Relaxed structures from a DFT study of interstitial B at the 90° Shockley partial in Ge (Fd-3m)

They can include metastable forms and reference structures, such as a clean host or a free molecule. Learned potentials proposed many of the starting structures, and made any amorphous part.

The defect in the dipole's cell (BGe576, net moment 1 μB), relaxed in r2SCAN:
577
Lattice="19.6782 -19.7375 0.0104 21.9969 19.7375 -0.0297 0 0 16.0607" pbc="T T T"
Ge 20.502 -16.856 0.018
Ge 22.784 -16.012 0.014
Ge 15.712 -13.598 0.012
Ge 22.698 -13.552 0.007
Ge 18.035 -12.756 0.013
Ge 24.977 -12.678 0.001
Ge 11.001 -10.318 0.019
Ge 18.015 -10.287 0.008
Ge 20.34 -9.458 0.003
Ge 20.378 -6.995 0.002
Ge 15.733 -6.172 -0.001
Ge 22.705 -6.163 -0.005
Ge 8.618 -6.147 0.009
Ge 36.386 -3.858 0.003
Ge 8.536 -3.669 -0.001
Ge 15.839 -3.699 -0.001
Ge 22.817 -3.704 -0.004
Ge 3.841 -2.875 0.022
Ge 18.212 -2.887 -0.003
Ge 18.522 -0.434 0.003
Ge 25.412 -0.415 -0.01
Ge 1.144 0.416 0.038
Ge 35.479 2.757 -0.007
Ge 7.67 2.922 -0.006
Ge 21.143 2.865 -0.003
Ge 28.124 2.852 0.002
Ge 14.352 3.018 0.01
Ge 30.537 3.588 0.029
Ge 23.485 3.704 0
Ge 37.788 3.671 -0.01
Ge 16.655 3.76 -0.004
Ge 30.618 6.086 0.02
Ge 16.718 6.196 -0.007
Ge 23.602 6.165 -0.004
Ge 32.973 6.905 -0.001
Ge 19.025 6.997 -0.009
Ge 25.941 6.981 0.003
Ge 19.054 9.443 -0.009
Ge 25.98 9.449 -0.003
Ge 14.461 10.261 0.004
Ge 21.355 10.276 -0.011
Ge 28.314 10.262 0.005
Ge 14.444 12.696 0.02
Ge 21.327 12.732 -0.012
Ge 28.294 12.74 -0.006
Ge 16.751 13.461 -0.004
Ge 23.629 13.564 -0.012
Ge 23.538 16.023 -0.012
Ge 18.932 16.821 -0.01
Ge 3.506 -0.412 0.086
Ge 7.952 0.453 0.073
Ge 13.921 0.639 0.271
Ge 32.821 -0.381 1.183
Ge 11.602 0.65 1.304
Ge 11.036 3.004 1.837
Ge 12.203 -6.091 1.942
Ge 12.24 -3.584 1.874
Ge 8.718 7.086 1.927
Ge 17.035 -16.863 2.02
Ge 19.331 -16.019 2.024
Ge 19.23 -13.561 2.017
Ge 26.127 -13.514 1.993
Ge 14.501 -12.811 2.022
Ge 21.534 -12.731 2.012
Ge 14.5 -10.312 2.011
Ge 21.505 -10.274 2.006
Ge 28.387 -10.225 1.968
Ge 16.84 -9.473 2.018
Ge 30.701 -9.465 1.981
Ge 9.837 -9.444 2.026
Ge 23.81 -9.434 2.004
Ge 16.879 -6.993 2.019
Ge 23.845 -6.983 2
Ge 30.702 -7.038 1.979
Ge 9.848 -6.932 2.012
Ge 19.225 -6.176 2.012
Ge 26.157 -6.161 1.986
Ge 32.963 -6.159 2.016
Ge 5.044 -3.684 2.035
Ge 19.334 -3.709 2.016
Ge 26.264 -3.709 1.983
Ge 32.958 -3.684 2.009
Ge 35.289 -3.042 2.024
Ge 21.683 -2.878 2.004
Ge 28.588 -2.914 1.996
Ge 7.365 -2.824 2.044
Ge 14.684 -2.824 1.985
Ge 35.093 -0.608 1.981
Ge 28.773 -0.456 1.975
Ge 21.928 -0.42 2.013
Ge 17.489 0.415 2.033
Ge 24.275 0.422 1.99
Ge 39.393 0.415 1.993
Ge 4.263 2.893 2.016
Ge 17.712 2.872 2.007
Ge 24.62 2.872 2.011
Ge 34.178 3.498 2.009
Ge 20.032 3.698 2.006
Ge 27.001 3.68 2.026
Ge 6.508 3.779 1.978
Ge 13.266 3.899 1.99
Ge 34.155 6.03 2
Ge 20.142 6.155 2
Ge 27.104 6.152 2.014
Ge 13.294 6.305 1.998
Ge 29.47 6.933 2.037
Ge 15.606 7.031 1.999
Ge 22.459 6.993 2.002
Ge 29.501 9.434 2.014
Ge 15.615 9.458 2.001
Ge 22.502 9.454 2
Ge 17.916 10.254 2.005
Ge 24.821 10.285 2.001
Ge 17.893 12.689 2.011
Ge 24.803 12.751 2
Ge 20.17 13.548 1.999
Ge 27.122 13.585 2.001
Ge 20.083 15.999 1.998
Ge 22.355 16.847 1.996
Ge 22.038 19.31 2.006
Ge 15.175 -0.39 2.08
Ge 4.675 0.441 2.094
Ge 31.693 2.779 2.087
Ge 7.088 -0.352 2.199
Ge 31.025 0.383 2.54
Ge 11.739 -0.357 3.608
Ge 11.138 -2.768 3.909
Ge 9.881 3.863 3.857
Ge 9.87 6.288 3.912
Ge 20.506 -16.85 4.036
Ge 22.786 -16.008 4.033
Ge 15.738 -13.576 4.027
Ge 22.688 -13.556 4.022
Ge 18.056 -12.746 4.026
Ge 24.976 -12.722 4.012
Ge 11.009 -10.309 4.027
Ge 18.028 -10.281 4.021
Ge 24.942 -10.277 4.007
Ge 20.35 -9.458 4.016
Ge 27.236 -9.455 3.985
Ge 13.338 -9.437 4.01
Ge 20.386 -6.997 4.013
Ge 27.243 -7.027 3.995
Ge 13.357 -6.931 3.986
Ge 29.554 -6.29 3.988
Ge 22.708 -6.164 4.008
Ge 8.689 -6.056 4.031
Ge 15.719 -6.138 4.026
Ge 29.587 -3.884 3.998
Ge 15.795 -3.656 4.032
Ge 22.818 -3.707 4.003
Ge 8.679 -3.533 4.025
Ge 3.815 -2.881 4.033
Ge 18.189 -2.871 4.027
Ge 25.144 -2.88 3.992
Ge 3.481 -0.417 4.043
Ge 25.351 -0.423 3.998
Ge 38.322 -0.432 4.007
Ge 1.153 0.425 4.028
Ge 20.843 0.415 4.049
Ge 27.673 0.378 3.976
Ge 35.988 0.404 3.995
Ge 28.153 2.818 4.039
Ge 35.516 2.842 4.007
Ge 14.286 2.907 3.975
Ge 21.145 2.868 4.017
Ge 7.615 3.023 4.014
Ge 16.6 3.702 4.008
Ge 23.486 3.709 4.014
Ge 37.831 3.698 3.999
Ge 16.696 6.154 4.002
Ge 23.608 6.174 4.01
Ge 32.998 6.918 4.014
Ge 19.008 6.968 4.008
Ge 25.947 7.001 4.011
Ge 12.158 7.083 4
Ge 19.046 9.416 4.006
Ge 12.156 9.504 3.998
Ge 25.997 9.476 4.008
Ge 14.462 10.282 3.991
Ge 21.345 10.265 4.007
Ge 28.336 10.308 4.009
Ge 14.445 12.719 3.99
Ge 21.321 12.722 4.006
Ge 28.342 12.802 4.004
Ge 16.744 13.502 4.017
Ge 23.619 13.557 4.006
Ge 23.522 16.014 4.004
Ge 18.942 16.84 4.01
Ge 36.384 -3.8 4.05
Ge 31.812 -2.967 4.109
Ge 18.483 -0.417 4.09
Ge 14.034 0.443 4.061
Ge 30.601 3.585 4.137
Ge 30.637 6.091 4.07
Ge 8.046 0.634 4.303
Ge 31.199 -0.652 4.772
Ge 10.357 0.643 5.341
Ge 28.9 -0.638 5.811
Ge 10.915 2.988 5.865
Ge 8.727 7.053 5.949
Ge 19.325 -16.025 6.048
Ge 19.225 -13.566 6.041
Ge 26.117 -13.506 6.036
Ge 14.559 -12.743 6.035
Ge 21.529 -12.741 6.034
Ge 14.532 -10.265 6.018
Ge 21.495 -10.284 6.028
Ge 28.386 -10.251 5.989
Ge 23.798 -9.455 6.016
Ge 30.687 -9.455 6.017
Ge 9.84 -9.447 6.037
Ge 16.866 -9.45 6.027
Ge 16.899 -6.981 6.022
Ge 23.822 -7.008 6.018
Ge 30.689 -7.034 6.017
Ge 9.85 -6.94 6.035
Ge 32.993 -6.272 6.027
Ge 19.242 -6.17 6.022
Ge 26.127 -6.201 6.005
Ge 12.199 -6.096 6.011
Ge 32.976 -3.854 6.048
Ge 26.188 -3.766 6.01
Ge 5.026 -3.702 6.031
Ge 19.354 -3.708 6.021
Ge 12.228 -3.592 5.985
Ge 28.49 -3.024 5.988
Ge 21.704 -2.876 6.016
Ge 35.2 -2.937 6.012
Ge 7.328 -2.819 6.022
Ge 34.974 -0.462 5.99
Ge 21.981 -0.423 6.035
Ge 24.311 0.426 6.021
Ge 39.419 0.42 6.019
Ge 4.26 2.902 6.035
Ge 17.694 2.866 6.022
Ge 24.622 2.879 6.019
Ge 13.225 3.747 5.99
Ge 20.023 3.69 6.02
Ge 26.993 3.695 6.018
Ge 34.325 3.675 6.04
Ge 6.512 3.796 6.044
Ge 20.138 6.148 6.016
Ge 34.234 6.148 6.021
Ge 13.261 6.196 5.993
Ge 27.1 6.165 6.018
Ge 15.57 6.991 5.998
Ge 22.456 6.987 6.016
Ge 29.452 6.981 6.035
Ge 15.595 9.433 5.993
Ge 22.5 9.448 6.014
Ge 29.494 9.465 6.02
Ge 17.903 10.233 6.008
Ge 24.818 10.278 6.014
Ge 17.89 12.672 6.009
Ge 24.796 12.742 6.012
Ge 20.166 13.548 6.01
Ge 27.113 13.571 6.01
Ge 20.091 16.004 6.015
Ge 22.365 16.851 6.017
Ge 22.083 19.32 6.025
Ge 17.025 -16.862 6.053
Ge 14.64 -2.82 6.067
Ge 6.801 -0.381 6.135
Ge 4.493 0.434 6.082
Ge 17.315 0.422 6.102
Ge 32 2.814 6.112
Ge 14.891 -0.351 6.204
Ge 32.697 0.409 6.307
Ge 10.229 -0.39 7.619
Ge 10.859 -2.803 7.916
Ge 27.912 0.363 7.892
Ge 9.883 3.846 7.908
Ge 22.689 -13.559 8.044
Ge 24.969 -12.691 8.037
Ge 11.01 -10.298 8.049
Ge 18.023 -10.275 8.043
Ge 24.947 -10.248 8.029
Ge 13.349 -9.46 8.028
Ge 20.346 -9.453 8.038
Ge 27.249 -9.429 7.999
Ge 13.385 -6.971 8.003
Ge 20.382 -6.99 8.037
Ge 27.276 -6.989 8.012
Ge 15.74 -6.164 8.033
Ge 22.708 -6.162 8.03
Ge 29.585 -6.196 8.026
Ge 8.62 -6.145 8.04
Ge 29.631 -3.754 8.021
Ge 36.357 -3.808 7.991
Ge 8.537 -3.667 8.03
Ge 15.844 -3.694 8.033
Ge 22.818 -3.7 8.032
Ge 18.22 -2.883 8.032
Ge 25.149 -2.87 8.02
Ge 18.531 -0.43 8.043
Ge 25.502 -0.423 7.971
Ge 38.342 -0.443 8.026
Ge 20.87 0.411 8.032
Ge 36.029 0.368 8.02
Ge 28.193 2.831 7.982
Ge 7.667 2.921 8.026
Ge 21.144 2.864 8.028
Ge 14.348 3.018 8.039
Ge 30.602 3.621 8.023
Ge 23.485 3.703 8.026
Ge 37.822 3.695 8.045
Ge 16.65 3.763 8.021
Ge 30.639 6.115 8.016
Ge 16.714 6.2 8.012
Ge 23.601 6.165 8.024
Ge 9.86 6.269 7.958
Ge 32.997 6.934 8.024
Ge 12.158 7.045 7.998
Ge 19.022 6.995 8.02
Ge 25.939 6.985 8.024
Ge 19.053 9.439 8.018
Ge 12.157 9.467 8.001
Ge 25.98 9.453 8.023
Ge 14.47 10.227 8.008
Ge 21.353 10.279 8.019
Ge 28.312 10.274 8.029
Ge 14.461 12.648 8.01
Ge 21.327 12.735 8.02
Ge 28.294 12.749 8.022
Ge 16.739 13.493 7.999
Ge 23.629 13.567 8.022
Ge 23.541 16.026 8.026
Ge 18.921 16.829 8.01
Ge 20.494 -16.858 8.066
Ge 22.777 -16.018 8.054
Ge 15.731 -13.575 8.053
Ge 18.05 -12.744 8.051
Ge 31.947 -3.018 8.087
Ge 3.843 -2.873 8.059
Ge 3.5 -0.412 8.139
Ge 1.132 0.415 8.111
Ge 7.951 0.452 8.106
Ge 35.518 2.811 8.055
Ge 13.918 0.64 8.303
Ge 32.51 -0.663 8.487
Ge 11.6 0.649 9.335
Ge 34.708 -0.673 9.802
Ge 12.241 -3.582 9.906
Ge 11.036 3.002 9.868
Ge 26.121 -13.522 10.028
Ge 14.501 -10.312 10.046
Ge 21.502 -10.279 10.043
Ge 28.375 -10.243 10.004
Ge 30.684 -9.486 10.022
Ge 23.807 -9.436 10.039
Ge 30.686 -7.065 10.026
Ge 23.845 -6.983 10.036
Ge 9.85 -6.932 10.045
Ge 32.999 -6.36 10.045
Ge 19.229 -6.174 10.047
Ge 26.158 -6.157 10.023
Ge 12.204 -6.089 9.975
Ge 33.011 -3.966 10.05
Ge 26.261 -3.704 10.027
Ge 35.241 -3.052 10.009
Ge 21.694 -2.874 10.042
Ge 28.58 -2.897 10.037
Ge 14.685 -2.821 10.016
Ge 21.989 -0.42 10.038
Ge 28.818 -0.444 10.009
Ge 24.369 0.412 10.004
Ge 17.71 2.88 10.036
Ge 24.641 2.868 10.019
Ge 34.152 3.511 10.042
Ge 20.032 3.7 10.036
Ge 27.021 3.668 10.004
Ge 6.505 3.773 10.013
Ge 13.264 3.898 10.021
Ge 34.15 6.036 10.03
Ge 27.113 6.146 10.018
Ge 20.141 6.156 10.03
Ge 13.293 6.303 10.028
Ge 29.471 6.948 10.038
Ge 15.607 7.021 10.024
Ge 22.459 6.993 10.03
Ge 8.711 7.072 9.962
Ge 15.619 9.444 10.021
Ge 29.5 9.443 10.03
Ge 22.5 9.454 10.029
Ge 17.912 10.259 10.021
Ge 24.821 10.282 10.03
Ge 17.883 12.697 10.017
Ge 24.802 12.748 10.031
Ge 20.162 13.55 10.025
Ge 27.123 13.582 10.034
Ge 20.073 16.001 10.02
Ge 22.346 16.847 10.028
Ge 17.012 -16.885 10.084
Ge 19.312 -16.032 10.073
Ge 19.219 -13.573 10.059
Ge 14.493 -12.813 10.058
Ge 21.525 -12.738 10.05
Ge 16.84 -9.474 10.053
Ge 9.839 -9.443 10.058
Ge 16.882 -6.992 10.054
Ge 5.045 -3.688 10.069
Ge 19.341 -3.706 10.052
Ge 7.366 -2.827 10.077
Ge 15.176 -0.387 10.111
Ge 4.68 0.438 10.134
Ge 17.488 0.422 10.065
Ge 31.121 0.387 10.107
Ge 39.298 0.384 10.099
Ge 31.682 2.799 10.077
Ge 4.263 2.888 10.052
Ge 21.981 19.302 10.072
Ge 7.093 -0.355 10.234
Ge 11.74 -0.358 11.638
Ge 11.137 -2.768 11.941
Ge 9.883 3.857 11.889
Ge 9.869 6.28 11.944
Ge 24.98 -12.712 12.045
Ge 24.954 -10.262 12.04
Ge 13.33 -9.445 12.043
Ge 27.249 -9.429 12.019
Ge 20.384 -7.006 12.048
Ge 27.275 -6.988 12.029
Ge 13.354 -6.937 12.018
Ge 22.709 -6.162 12.043
Ge 29.584 -6.208 12.029
Ge 29.662 -3.768 12.036
Ge 36.392 -3.819 12.025
Ge 22.829 -3.703 12.043
Ge 31.973 -3.015 12.033
Ge 25.16 -2.863 12.035
Ge 32.196 -0.58 12.016
Ge 25.437 -0.41 12.043
Ge 27.783 0.418 12.042
Ge 14.287 2.908 12.005
Ge 21.155 2.867 12.04
Ge 28.135 2.863 12.045
Ge 7.619 3.018 12.046
Ge 37.727 3.608 12.044
Ge 16.6 3.709 12.041
Ge 23.501 3.702 12.03
Ge 16.695 6.162 12.038
Ge 23.614 6.168 12.033
Ge 32.98 6.904 12.044
Ge 19.006 6.975 12.036
Ge 25.957 6.987 12.029
Ge 12.156 7.071 12.033
Ge 19.04 9.424 12.031
Ge 12.154 9.489 12.033
Ge 26 9.465 12.032
Ge 14.477 10.215 12.036
Ge 21.342 10.265 12.036
Ge 28.339 10.297 12.039
Ge 14.471 12.627 12.04
Ge 21.314 12.721 12.033
Ge 28.343 12.792 12.035
Ge 16.739 13.486 12.029
Ge 23.615 13.551 12.035
Ge 23.515 16.007 12.033
Ge 18.935 16.845 12.028
Ge 20.508 -16.855 12.072
Ge 22.787 -16.006 12.067
Ge 15.684 -13.645 12.063
Ge 22.692 -13.553 12.055
Ge 18.014 -12.785 12.063
Ge 11.004 -10.32 12.062
Ge 18.009 -10.31 12.055
Ge 20.336 -9.472 12.05
Ge 8.689 -6.06 12.063
Ge 15.716 -6.141 12.057
Ge 15.794 -3.657 12.063
Ge 8.679 -3.537 12.057
Ge 3.809 -2.887 12.065
Ge 18.188 -2.869 12.057
Ge 38.049 -0.471 12.055
Ge 3.476 -0.424 12.074
Ge 18.496 -0.414 12.112
Ge 35.453 0.203 12.076
Ge 1.145 0.42 12.059
Ge 14.034 0.444 12.09
Ge 20.866 0.413 12.064
Ge 35.375 2.716 12.06
Ge 30.54 3.629 12.103
Ge 30.617 6.111 12.068
Ge 8.055 0.631 12.334
Ge 10.363 0.642 13.373
Ge 10.919 2.986 13.898
Ge 14.497 -10.321 14.046
Ge 28.384 -10.255 14.018
Ge 30.679 -9.461 14.045
Ge 23.809 -9.436 14.047
Ge 23.849 -6.982 14.049
Ge 30.68 -7.041 14.045
Ge 12.195 -6.1 14.041
Ge 26.161 -6.148 14.036
Ge 33.052 -3.945 14.014
Ge 19.347 -3.717 14.049
Ge 26.265 -3.697 14.04
Ge 12.226 -3.595 14.015
Ge 21.697 -2.879 14.046
Ge 28.585 -2.889 14.035
Ge 28.918 -0.45 14.031
Ge 24.318 0.425 14.043
Ge 39.344 0.382 13.988
Ge 13.228 3.745 14.022
Ge 20.029 3.692 14.045
Ge 13.264 6.191 14.026
Ge 20.14 6.152 14.043
Ge 15.572 6.988 14.048
Ge 22.462 6.983 14.043
Ge 8.727 7.051 13.978
Ge 22.5 9.444 14.041
Ge 17.902 10.234 14.041
Ge 24.821 10.267 14.042
Ge 17.883 12.674 14.037
Ge 24.796 12.733 14.039
Ge 20.161 13.543 14.041
Ge 27.113 13.563 14.04
Ge 20.076 15.997 14.039
Ge 22.352 16.845 14.042
Ge 22.041 19.309 14.03
Ge 17 -16.893 14.07
Ge 19.304 -16.039 14.072
Ge 19.216 -13.578 14.068
Ge 26.12 -13.506 14.065
Ge 14.485 -12.821 14.064
Ge 21.524 -12.74 14.062
Ge 21.501 -10.279 14.058
Ge 9.835 -9.456 14.07
Ge 16.836 -9.484 14.057
Ge 16.884 -7.005 14.051
Ge 9.848 -6.947 14.066
Ge 32.99 -6.34 14.051
Ge 19.229 -6.183 14.051
Ge 5.025 -3.709 14.06
Ge 35.282 -3.065 14.053
Ge 7.326 -2.822 14.051
Ge 14.638 -2.821 14.096
Ge 21.985 -0.425 14.057
Ge 31.32 0.221 14.109
Ge 4.505 0.433 14.102
Ge 17.317 0.424 14.123
Ge 31.703 2.696 14.095
Ge 4.268 2.9 14.061
Ge 17.698 2.868 14.051
Ge 24.617 2.879 14.05
Ge 34.137 3.502 14.073
Ge 26.982 3.7 14.051
Ge 6.516 3.796 14.072
Ge 34.143 6.026 14.058
Ge 27.096 6.166 14.051
Ge 29.454 6.96 14.071
Ge 15.597 9.428 14.057
Ge 29.493 9.448 14.056
Ge 6.808 -0.384 14.16
Ge 14.892 -0.351 14.23
Ge 34.587 -0.739 14.302
B 32.671 -0.764 15.298
Ge 10.23 -0.391 15.651
Ge 10.858 -2.804 15.946
Ge 32.035 -2.797 15.917
Ge 9.886 3.848 15.938
Ge 27.266 -9.401 16.024
Ge 13.379 -6.982 16.03
Ge 27.306 -6.951 16.037
Ge 29.62 -6.134 16.046
Ge 29.725 -3.671 16.036
Ge 25.149 -2.868 16.046
Ge 38.344 -0.452 16.032
Ge 36.019 0.322 15.989
Ge 20.857 0.412 16.048
Ge 27.764 0.408 16.006
Ge 9.863 6.271 15.987
Ge 12.161 7.045 16.027
Ge 12.16 9.468 16.027
Ge 24.962 -10.231 16.056
Ge 13.338 -9.475 16.055
